Computed values

The (100) surface of Rh2Pd (I4/mmm) (8.1 Å film) was studied in PET-MAD-S 1.6 (machine-learned potential), where its surface energy σ equals 2.3 J/m^2.

Within PBEsol, a (101)-oriented surface of YTi2S4I (P4/mmm) (8.3 Å film) (remark: doubtful: the cells may differ in a second way, such as a distortion that only some of them made, so their differences needn't come from the stated change) is found to have a surface energy σ of 0.1 J/m^2.

A (110)-oriented surface of TaN (I41md) (5.1 Å film) was studied in PBEsol, where its surface energy σ equals 3.3 J/m^2.

Within r2SCAN, a (110)-oriented surface of ZrTa3Ga2 (Fmm2) (4.5 Å film) is found to have a surface energy σ of 2.1 J/m^2.

Within PET-MAD-S 1.6 (machine-learned potential), a (110)-oriented surface of PdAgZn2 (P4/mmm) (6.0 Å film) is found to have a surface energy σ of 1.1 J/m^2.

Within PET-MAD-S 1.6 (machine-learned potential), a (001)-oriented surface of BaHfSe3 (Cmcm) (5.2 Å film) is found to have a surface energy σ of 0.4 J/m^2.

Within r²SCAN+D3(BJ)-ATM, a (10-10)-oriented surface of Mg5Bi (R32) (9.6 Å film) (remark: doubtful: it includes the strain energy of another functional's geometry) is found to have a surface energy σ of 0.7 J/m^2.

The (11-20) surface of Li2YO6I (R-3) (5.1 Å film) was studied in HSE06, where its surface energy σ equals 1.3 J/m^2.

Within PBEsol, a (311)-oriented surface of La2NiGa6 (Fm-3m) (10.6 Å film) (remark: doubtful: the cell, or its vacuum, may be too small for this result) is found to have a surface energy σ of 1.1 J/m^2.

The (010) surface of V5Pd (C2/m) (9.1 Å film) was studied in HISS (remark: doubtful: it includes the strain energy of another functional's geometry), where its surface energy σ equals 2.8 J/m^2.

Within PET-OMAD-S (machine-learned potential), the (10-10) surface of SrPd2In (P63/mmc) (4.0 Å film) is found to have a surface energy σ of 1.1 J/m^2.

Within BLYP, the (110) surface of K3CrH6 (Fm-3m) (8.9 Å film) (remark: doubtful: it includes the strain energy of another functional's geometry) is found to have a surface energy σ of 0.4 J/m^2.